Computed values

Calculations on GaZn₆Mg (#25) with r2SCAN yield an average atomic basin volume of magnesium from Bader analysis of 6.6 Å^3, an average atomic basin volume of zinc from Bader analysis of 17.1 Å^3 and an average atomic basin volume of gallium from Bader analysis of 19.1 Å^3.
With r2SCAN, we obtain for Ni₄Ca₂Ge₃Si (#115) an average atomic basin volume of calcium from Bader analysis of 12.8 Å^3, an average atomic basin volume of nickel from Bader analysis of 15.1 Å^3, an average atomic basin volume of germanium from Bader analysis of 18.5 Å^3 and an average atomic basin volume of silicon from Bader analysis of 16.2 Å^3.